With HISS, we obtain for an O dangling bond (backed by two Hf) with Cl in place of the O near the interface of amorphous HfO2 on monolayer MoS2 (at a depth of 1.2 Å in amorphous HfO$_{2}$ from interface 2) (remark: one site in one model; not checked against measurements) a passivation reaction energy (negative if exothermic) exchanging atoms with Cl2 molecules and O2 molecules (Fermi level at mid-gap of monolayer MoS2) of -0.14 eV.